Calculated properties

- La2PtSn4 (Amm2): r2SCAN C_abs/V of a small sphere in water (400–700 nm) 14 μm²/μm³, C_abs/V of a small sphere in water (700–1350 nm) 5.6 μm²/μm³
- Ag2CuGaSe4 (I-4): r2SCAN C_abs/V of a small sphere in water (400–700 nm) 8.6 μm²/μm³, C_abs/V of a small sphere in water (700–1350 nm) 31 μm²/μm³
- CuGd2Ir2 (Immm): r2SCAN C_abs/V of a small sphere in water (400–700 nm) 13 μm²/μm³, C_abs/V of a small sphere in water (700–1350 nm) 6.3 μm²/μm³
- BaGa2Ni2 (Fddd): r2SCAN C_abs/V of a small sphere in water (400–700 nm) 27 μm²/μm³, C_abs/V of a small sphere in water (700–1350 nm) 6.9 μm²/μm³
- AsS2Sc3 (P-3m1): r2SCAN C_abs/V of a small sphere in water (400–700 nm) 19 μm²/μm³, C_abs/V of a small sphere in water (700–1350 nm) 22 μm²/μm³
- InPtZn (P-62m): r2SCAN C_abs/V of a small sphere in water (400–700 nm) 18 μm²/μm³, C_abs/V of a small sphere in water (700–1350 nm) 2.1 μm²/μm³
- Ag2Cl7CsRb2 (I4/mmm): r²SCAN+rVV10 C_abs/V of a small sphere in water (400–700 nm) 8.4 μm²/μm³, C_abs/V of a small sphere in water (700–1350 nm) 38 μm²/μm³
- WMo3 (Cmmm): r2SCAN C_abs/V of a small sphere in water (400–700 nm) 9.0 μm²/μm³, C_abs/V of a small sphere in water (700–1350 nm) 4.8 μm²/μm³
- Y2Pt9Cu (P4/mmm): r2SCAN C_abs/V of a small sphere in water (400–700 nm) 12 μm²/μm³, C_abs/V of a small sphere in water (700–1350 nm) 5.5 μm²/μm³
- Ga9La3Pt2 (Immm): r2SCAN C_abs/V of a small sphere in water (400–700 nm) 14 μm²/μm³, C_abs/V of a small sphere in water (700–1350 nm) 4.0 μm²/μm³
- Au2CaGaZn (I-4m2): r2SCAN C_abs/V of a small sphere in water (400–700 nm) 26 μm²/μm³, C_abs/V of a small sphere in water (700–1350 nm) 3.8 μm²/μm³
- Al2Mg3RhY3 (P-62m): r2SCAN C_abs/V of a small sphere in water (400–700 nm) 23 μm²/μm³, C_abs/V of a small sphere in water (700–1350 nm) 5.9 μm²/μm³